Computed values

Task: estimate the r²SCAN+rVV10 result for KN3 (space group Pa-3).
Answer: total magnetic moment per atom 0.0 μB/atom

Q: What does r²SCAN give for InCuSi2P4 (space group I-4, No. 82)?
A: The total magnetic moment per atom is 0.0 μB/atom.

Q: What does r²SCAN give for PbClF (space group F-43m, No. 216)?
A: The total magnetic moment per atom is 0.0 μB/atom.

Q: What does HSE give for NaRb2P (space group Cmcm, No. 63)?
A: The total magnetic moment per atom is 0.0 μB/atom.

Task: estimate the r²SCAN+rVV10 result for ScBiN2 (space group R-3m, No. 166).
Answer: total magnetic moment per atom 0.0 μB/atom

Q: What does r²SCAN+rVV10 give for NaCl-type GaTe?
A: The total magnetic moment per atom is 0.0 μB/atom.

Task: estimate the r²SCAN+rVV10 result for NaYZnSe3 (space group Cmcm).
Answer: total magnetic moment per atom 0.0 μB/atom

Task: estimate the r²SCAN result for Mo2C (space group P-31m, No. 162).
Answer: total magnetic moment per atom 0.0 μB/atom

Task: estimate the r²SCAN+rVV10 result for beta-Tl2TeO3.
Answer: total magnetic moment per atom 0.0 μB/atom

Task: estimate the r²SCAN result for KIO3 (space group P21/m).
Answer: total magnetic moment per atom 0.0 μB/atom

Q: What does r²SCAN+rVV10 give for Ga2K2As2O7 (space group R-3m, No. 166)?
A: The total magnetic moment per atom is 0.0 μB/atom.

Task: estimate the r²SCAN result for SnMgLi2 (space group Fm-3m, No. 225).
Answer: total magnetic moment per atom 0.0 μB/atom

Task: estimate the r²SCAN result for GaCoRh2 (space group P4/mmm, No. 123).
Answer: total magnetic moment per atom 0.8 μB/atom

Task: estimate the r²SCAN+rVV10 result for B1 RaSe.
Answer: total magnetic moment per atom 0.0 μB/atom

Q: What does r²SCAN+rVV10 give for Zr3P2Te2 (space group R-3m, No. 166)?
A: The total magnetic moment per atom is 0.0 μB/atom.

Q: What does r²SCAN give for SnAg2Li (space group P4/mmm, No. 123)?
A: The total magnetic moment per atom is 0.0 μB/atom.

Task: estimate the GGA-PBEsol result for Al3MoSc3Ge2 (space group P-62m, No. 189).
Answer: total magnetic moment per atom 0.0 μB/atom

Q: What does r²SCAN give for YTiO3Cl (space group C2/m)?
A: The total magnetic moment per atom is 0.0 μB/atom.

Task: estimate the r²SCAN result for RhZr2H2 (space group I4/mmm, No. 139).
Answer: total magnetic moment per atom 0.0 μB/atom

Q: What does r²SCAN give for MnRe4C2 (space group P-3m1, No. 164)?
A: The total magnetic moment per atom is 0.0 μB/atom.

Q: What does r²SCAN give for Rb2TaO4H (space group Cm, No. 8)?
A: The total magnetic moment per atom is 0.0 μB/atom.

Q: What does r²SCAN give for ScCl3 (space group Immm, No. 71)?
A: The total magnetic moment per atom is 0.0 μB/atom.

Task: estimate the r²SCAN+U result for NiNaRbF6 (space group F-43m, No. 216).
Answer: total magnetic moment per atom 0.0 μB/atom

Task: estimate the r²SCAN result for BiPtZr (space group F-43m, No. 216).
Answer: total magnetic moment per atom 0.0 μB/atom